Computed values

According to HISS, a Pb$_{7}$Se$_{6}$Te(100) slab (space group C2/m) (d$_{slab}$ = 13.6 Å) has an IP of 4.91 eV.
At the rMS-RPBEl level, the Cd$_\text{Si}$ defect in SiO$_{2}$ (space group I-42d) (1 out of 16) (remark: doubtful: it includes the strain energy of another functional's geometry) shows a substitution energy E$_{sub}$ of 10.54 eV.
According to DFT-PBEsol, YTi$_{2}$Rh$_{3}$ (space group P4/mmm) has a near-Fermi-level density of states (DOS, window half-width ≈ 0.2 eV) of 0.748 states/eV per atom, an isotropic shear modulus μ (Hill approximation) of 53.58 GPa, a Young's modulus (Voigt–Reuss–Hill average) of 144.7 GPa, a single-crystal elastic constant C11 of 231.8 GPa, a single-crystal elastic constant C12 of 119.3 GPa and a single-crystal elastic constant C13 of 120.3 GPa.
At the DFT (r2SCAN) level, the V$_\text{Ge}^{×}$ defect (next to 1 C) in Ge$_{7}$C (space group P-43m) (32-atom simulation cell) shows a maximum host-atom displacement of 0.375 Å.
According to DFT (r2SCAN), the (110) surface of La4CuZn (space group P4/mmm) (5.2 Å film) has a surface energy σ of 0.78 J/m^2.
According to DFT (r2SCAN), the O$_\text{i}^{×}$ defect in Sc$_{2}$Se (space group P-3m1) (27-atom cell, μ$_{i}$ = μ$_{i}$(pure element)) has an E$_{form}$ of -5.82 eV.
At the DFT-PBEsol level, the (11-20) surface of Ti4AuZnC2 (space group P-6m2) (6.1 Å film) shows a near-Fermi-level density of states (DOS, window half-width ≈ 0.2 eV) of 0.744 states/eV per atom.
According to LC-ωPBE, the Co$_\text{Sn}$ defect in rocksalt SnTe (1 out of 16) has a total spin moment m$_{s}$ of the cell of 3 μB and a highest spin magnetic moment among all atomic sites of 2.583 μB.
At the DFT-PBEsol level, a Sc$_{4}$NS(010) slab (space group C2/m) (d$_{slab}$ = 8.4 Å) shows a calculated band-gap energy of 0.00 eV.
At the HSEsol level, a RuO$_{2}$(110) slab (space group P4$_{2}$/mnm) (d$_{slab}$ = 15.8 Å) shows a calculated band-gap energy of 0.00 eV. As measured, bulk RuO2 (rutile, P42/mnm) has a band gap of 0 eV (metallic, no gap).
At the HSE12s level, LaCrOSe$_{2}$ (space group C2/m) shows a highest spin magnetic moment among all atomic sites of 3.132 μB.
At the hybrid DFT (HSE06) level, a TlAlPo$_{2}$(101) slab (space group I4/mcm) (d$_{slab}$ = 10.7 Å) shows a surface energy σ of 0.29 J/m^2.
According to vdW-DF3-opt2, the Pb$_\text{Mg}$ defect in CaMgP (space group I4/mmm) (1 out of 10) (remark: doubtful: it includes the strain energy of another functional's geometry) has a substitution energy E$_{sub}$ of 1.33 eV.
According to DFT (r2SCAN), the Si$_\text{In}$ defect in hexagonal YInO$_{3}$ (space group P6$_{3}$cm) (1 out of 6) has a substitution energy E$_{sub}$ of -1.41 eV.
At the HISS level, a HfAs(001) slab (space group Cmcm) (d$_{slab}$ = 10.9 Å) (remark: doubtful: it includes the strain energy of another functional's geometry) shows a surface energy σ of 1.96 J/m^2.
At the hybrid DFT (HSE06) level, Ir$_{4}$Zn$_{3}$Si (space group I4/mmm) shows a near-Fermi-level density of states (DOS, window half-width ≈ 0.4 eV) of 0.203 states/eV per atom.